Calculated properties

Ti3Mo2Al (P4/mmm), at 8 GPa by DFT (r2SCAN) → (V − V_0)/V_0 -4.669 %
Hf2Zr2C3O (R-3m), at 10 GPa by DFT (r2SCAN) → (V − V_0)/V_0 -3.989 %
Ti3S4SeTe (P3m1), at 4 GPa by r2SCAN+D3(BJ) → (V − V_0)/V_0 -7.816 %
FeBiO4 (I41/a), at 6 GPa by DFT (r2SCAN) → (V − V_0)/V_0 -4.632 %
CO2 (P42/mnm), at 2 GPa by HSE06+D3 (remark: doubtful: two programs disagree under rVV10) → (V − V_0)/V_0 -14.89 %
Sr2BiSbO6 (R-3), at 12 GPa by hybrid DFT (HSE06) → (V − V_0)/V_0 -7.404 %
MoWN2 (P-6m2), at 10 GPa by DFT (r2SCAN) → (V − V_0)/V_0 -2.477 %
Ba4CuAgAu2O8 (I4/mmm), at 7.5 GPa by DFT (r2SCAN) → (V − V_0)/V_0 -7.916 %
rhombohedral Ba2BiTaO6, at 6 GPa by hybrid DFT (HSE06) → (V − V_0)/V_0 -3.941 %
C4H6N4O4 (R-3), at 4 GPa by r2SCAN+D3(BJ) → (V − V_0)/V_0 -12.13 %
Mn6CN2 (P-31m), at 5 GPa by DFT-PBEsol → (V − V_0)/V_0 -1.925 %
Na2SnBrI3 (I4mm), at 3 GPa by hybrid DFT (HSE06) → (V − V_0)/V_0 -15.39 %
ZnS2C2Se6F6 (R-3), at 2 GPa by r2SCAN+D3(BJ) → (V − V_0)/V_0 -9.434 %
BaAl2ZrO6 (P4/mmm), at 20 GPa by DFT (r2SCAN) → (V − V_0)/V_0 -7.750 %
CrF6 (R-3), at 6 GPa by r2SCAN+rVV10 → (V − V_0)/V_0 -13.89 %
Ba2SrLu4O9 (R32), at 15 GPa by DFT (r2SCAN) → (V − V_0)/V_0 -9.699 %
Ge3Bi2Te6 (R3m), at 6 GPa by r2SCAN+rVV10 → (V − V_0)/V_0 -11.82 %
Ga4BP5 (R3m), at 3 GPa by hybrid DFT (HSE06) → (V − V_0)/V_0 -2.897 %
NbMo3Se6Te2 (P3m1), at 4 GPa by r2SCAN+D3(BJ) → (V − V_0)/V_0 -6.759 %
Pt2NiAl3 (P-4m2), at 4 GPa by DFT (r2SCAN) → (V − V_0)/V_0 -2.498 %
TiHfN2 (R-3m), at 2 GPa by DFT (r2SCAN) → (V − V_0)/V_0 -0.709 %
NbMoN2 (R-3m), at 3 GPa by DFT (r2SCAN) → (V − V_0)/V_0 -0.887 %
PbZn4Te5 (R-3m), at 4 GPa by DFT (r2SCAN) → (V − V_0)/V_0 -5.993 %
Sc3Zr3MnSb2 (P-62m), at 3 GPa by DFT-PBEsol → (V − V_0)/V_0 -3.304 %
CoAuSn (I4/mmm), at 6 GPa by DFT (r2SCAN) → (V − V_0)/V_0 -3.995 %
VTe2 (P63mc), at 2 GPa by rev-vdW-DF2 → (V − V_0)/V_0 -5.572 %
Y2CoNi4Si3 (P-4m2), at 6 GPa by DFT-PBEsol → (V − V_0)/V_0 -3.611 %
CClN (I4mm), at 1.5 GPa by HSE06+D3 → (V − V_0)/V_0 -15.90 %
CTe2 (P42/mnm), at 0.5 GPa by HSE06+D3 → (V − V_0)/V_0 -10.20 %
Sn9Si7 (P3m1), at 2 GPa by DFT (r2SCAN) → (V − V_0)/V_0 -3.255 %
FeCoPd6 (P4/mmm), at 5 GPa by DFT-PBEsol → (V − V_0)/V_0 -2.317 %
gray As, at 1 GPa by r2SCAN+D3(BJ) → (V − V_0)/V_0 -2.862 %